Calculated properties

| formula | system | theory | remark | result |
|---|---|---|---|---|
| H2S adsorbed on zinc-blende ZnS(110), with one H2S for each top Zn, a third of them split into SH and H | coverage 0.82 per nm², intact | ωB97M-V//r2SCAN+rVV10 | not checked against measurements | E_ads (negative for stable adsorption) -0.34 eV |
| SiH(NMe2)3 adsorbed on 4H-SiC(0001), with one OH on each top Si atom | coverage 1.02 per nm², intact | r2SCAN+rVV10 | not checked against measurements; an idealized termination | E_ads (negative for stable adsorption) -0.63 eV |
| atomic H adsorbed on AlN(10-10), with one F on each top Al and one H on each top N | coverage 1.08 per nm² | rev-vdW-DF2//r2SCAN+rVV10 | not checked against measurements | E_ads (negative for stable adsorption) -0.10 eV; ΔE_ads relative to ½ H2(g) 2.33 eV |
| Co(iPr-amd)2 adsorbed on Co/Si-terminated CoSi2(110) | iPr-amd: N,N'-diisopropylacetamidinate | rev-vdW-DF2 | this method missed its lab check | adsorption energy (negative values indicate binding) -2.75 eV; E_f (vs. Co(s), CH4(g), NH3(g), H2(g)) 12.51 eV |
| octafluorocyclobutane adsorbed on Si(100)-(2×1), with one H on each dimer atom | coverage 0.85 per nm², intact | HSE06-D3//r2SCAN+rVV10 | not checked against measurements | E_ads (negative for stable adsorption) -0.23 eV |
| atomic N adsorbed on bare cubic TaN(100), distorted | coverage 0.65 per nm² | RPBE | the same calculation in r2SCAN+rVV10 missed its lab check; the thin slab distorts; the surface is metastable, as it has a lower form; a bond of the surface opens | E_ads (negative for stable adsorption) -4.96 eV; ΔE_ads relative to ½ N2(g) 0.11 eV |
| atomic oxygen on the bare Ru(10-10) surface | coverage 1.09 per nm² | vdW-DF2 | the same calculation in r2SCAN+rVV10 missed its lab check | E_ads (negative for stable adsorption) -5.42 eV; ΔE_ads relative to ½ O2(g) -2.73 eV |
| Ta(OMe)5 adsorbed on α-cristobalite SiO2(101) with 4.9 single silanols per nm² | coverage 0.61 per nm², intact | ωB97M-V//r2SCAN+rVV10 | the same calculation in r2SCAN+rVV10 missed its lab check; counts from the monomer, though the vapour can be largely dimers | E_ads (negative for stable adsorption) -1.41 eV |
| SiH3(NiPr2) adsorbed on β-Si3N4(0001) with 6.0 NH2 and 6.0 NH per nm² | coverage 0.67 per nm², intact | HSE06-D3//r2SCAN+rVV10 | not checked against measurements | E_ads (negative for stable adsorption) -0.61 eV |
| AlCl3 adsorbed on hydroxylated monoclinic ZrO2(-111), with 4.5 bridging OH per nm² | coverage 0.75 per nm², intact | RPA+rSE@PBEsol//r2SCAN+rVV10 | not checked against measurements; counts from the monomer, though the vapour can be largely dimers; a bond of the surface opens | E_ads (negative for stable adsorption) -3.42 eV |
| CH2NH on Ni/Si-terminated NiSi(111) | - | RPBE//rev-vdW-DF2 | the same calculation in rev-vdW-DF2 missed its lab check | adsorption energy (negative values indicate binding) -1.69 eV; formation energy relative to CH4(g), NH3(g) and H2(g) 0.76 eV |
| bis(1-dimethylamino-2-propoxo)copper adsorbed on hydroxylated α-Al2O3(0001), with 15.3 bridging OH per nm² | coverage 0.73 per nm², intact | HSE06-D3//r2SCAN+rVV10 | not checked against measurements | E_ads (negative for stable adsorption) -1.68 eV |
| MoCl4 on Si-precovered Mo(110) (10.7 Si/nm²) | 1.12 nm² cell | r2SCAN+rVV10//rev-vdW-DF2 | the same calculation in rev-vdW-DF2 missed its lab check on clean surfaces | adsorption energy (negative values indicate binding) -2.47 eV |
| SiH3(NMe2) adsorbed on hydroxylated rutile SnO2(110), with 4.7 terminal OH and 4.7 bridging OH per nm² | coverage 0.78 per nm², intact | rev-vdW-DF2//r2SCAN+rVV10 | not checked against measurements; depends on the slab's thickness | E_ads (negative for stable adsorption) -0.55 eV |
| NH3 adsorbed on TiN(111) terminated by a complete O layer on the sites of the next N layer | coverage 1.08 per nm², intact | vdW-DF2 | not checked against measurements; the slab relaxes otherwise than in r2SCAN+rVV10; an idealized termination | E_ads (negative for stable adsorption) -1.09 eV |
| CH3C(CH2)CH3 on the Mo/Si-terminated (110) surface of tetragonal MoSi2 | - | RPBE//rev-vdW-DF2 | the same calculation in rev-vdW-DF2 missed its lab check | adsorption energy (negative values indicate binding) 0.16 eV; E_form using CH4 gas and H2 gas as references 3.83 eV |
| HfCl4 on bare, buckled-dimer Si0.5Ge0.5(100) with p(2×2) periodicity | coverage 0.82 per nm², intact | HSE06-D3//r2SCAN+rVV10 | the same calculation in r2SCAN+rVV10 missed its lab check; one random arrangement of the alloy | E_ads (negative for stable adsorption) -1.65 eV |
| HCl on the fluorinated rutile TiO2(110) surface carrying 5.2 terminal and 5.2 bridging F atoms per nm² | coverage 0.87 per nm², intact | ωB97M-V//r2SCAN+rVV10 | not checked against measurements; depends on the slab's thickness; the surface is metastable, as it has a lower form | E_ads (negative for stable adsorption) -0.21 eV |
| benzotriazole adsorbed on bare Ge(100), with buckled dimers (p(2×2)) | coverage 0.78 per nm², intact | r2SCAN+rVV10 | this method missed its lab check | E_ads (negative for stable adsorption) -1.46 eV |
| HNMe2 adsorbed on GaN(0001), with NH2 on three in four of the top Ga atoms and NH3 on the rest | coverage 0.95 per nm², intact | HSE06-D3//r2SCAN+rVV10 | not checked against measurements; the slab has an unscreened polarization field | E_ads (negative for stable adsorption) -0.47 eV |
| NH3 adsorbed on Rh(111) precovered with 2.0 CH2CHCH2 per nm² | 1.01 nm² cell | rev-vdW-DF2 | this method missed its lab check on clean surfaces | adsorption energy (negative values indicate binding) -0.90 eV; change in adsorption energy relative to the clean surface (positive = weaker binding) 0.23 eV |
| Ta(NtBu)(NEtMe)3 adsorbed on bare Cu(111) | coverage 0.67 per nm², intact | r2SCAN+rVV10 | this method missed its lab check | E_ads (negative for stable adsorption) -2.05 eV |
| MeNH2 adsorbed on bare Co(0001) | coverage 1.19 per nm², intact | vdW-DF2 | the same calculation in r2SCAN+rVV10 missed its lab check | E_ads (negative for stable adsorption) -0.77 eV |
| TiCl4 adsorbed on hydroxylated monoclinic HfO2(-111), with 2.3 terminal OH and 2.3 bridging OH per nm² | coverage 0.76 per nm², intact | HSE06-D3//r2SCAN+rVV10 | not checked against measurements; a bond of the surface opens | E_ads (negative for stable adsorption) -2.73 eV |